Calculated properties

MgZn3Te3Se (Amm2)
functional: GGA-PBEsol
remark: doubtful
low-frequency dielectric constant: 11

NaBeAs (#129)
functional: r²SCAN+D3(BJ)-ATM
low-frequency dielectric constant: 12

CuBOSe (Cc), at 6 GPa
functional: GGA-PBEsol
low-frequency dielectric constant: 14

LiSr2CuO4 (P4/mmm)
functional: GGA-PBEsol
remark: doubtful
low-frequency dielectric constant: 15

BaIn₂O₄ (#227), P = 4.5 GPa
functional: r²SCAN
low-frequency dielectric constant: 10

Sr₃Ca₃SiS₈ (#166)
functional: r²SCAN
low-frequency dielectric constant: 11

Mg3PBr3 (Pm-3m)
functional: r²SCAN
low-frequency dielectric constant: 16

CsAu₂RhCl₆ (#148)
functional: r²SCAN
low-frequency dielectric constant: 8

TlAlMo₂O₈ (#164)
functional: GGA-PBEsol
low-frequency dielectric constant: 10

Mg₂TaN₃ (#15)
functional: GGA-PBEsol
low-frequency dielectric constant: 22

RbZnGaBr₆ (#149)
functional: GGA-PBEsol
low-frequency dielectric constant: 9

Sr₂SF₂ (#139)
functional: GGA-PBEsol
low-frequency dielectric constant: 14

monoclinic BaCO3 (P21/m)
functional: GGA-PBEsol
low-frequency dielectric constant: 8
experiment: BaCO3 (witherite, Pnma): static permittivity 8.53 (at 1 MHz)

PtPbF6 (R-3)
functional: r²SCAN
low-frequency dielectric constant: 9

KYO₂ (#194)
functional: r²SCAN
low-frequency dielectric constant: 13

AlP (#136), biaxially strained by -1.5% in the (100) plane
functional: r²SCAN+D3(BJ)-ATM
low-frequency dielectric constant: 9
experiment: unstrained AlP (F-43m): static permittivity 9.8 (300 K)

zinc-blende CdTe (F-43m), +2.25% shear strain between [001] and [110]
functional: r²SCAN
remark: doubtful
low-frequency dielectric constant: 11
experiment: unstrained CdTe (F-43m): static permittivity 10.6 (297 K, from infrared measurement)

BaCl₄ (#2)
functional: r²SCAN+D3(BJ)-ATM
low-frequency dielectric constant: 10

ZnIn₃AsSe₄ (#1)
functional: r²SCAN
remark: doubtful
low-frequency dielectric constant: 11

ordered Ba₁.₅Sr₁.₅BPO₃ (#187)
functional: GGA-PBEsol
low-frequency dielectric constant: 15

Sn2SeS3 (C2)
functional: GGA-PBEsol
low-frequency dielectric constant: 11

RbTlSe (#160)
functional: GGA-PBEsol
low-frequency dielectric constant: 10

Sr₂OIBr (#46), (100) plane strained biaxially by +1.5%, remaining dimensions unchanged
functional: GGA-PBEsol
low-frequency dielectric constant: 12

Ca₂LaTaO₆ (#148)
functional: GAM
low-frequency dielectric constant: 52
experiment: Ca(La0.5Ta0.5)O3 (alloy, perovskite, P21/c): static permittivity 23 (ceramic, microwave frequency)